Ta substituting for Nb (site 1 of 5) in Nb14ZnSn (space group P4/mmm) (1 in 28) was studied in DFT-r2SCAN, where its lattice parameter along the a axis equals 6.623 Å, its unit cell dimension c equals 6.589 Å, its average distance from the dopant site to its 8 nearest neighbors equals 2.808 Å and its relative change in mean atomic volume equals 0.075 %.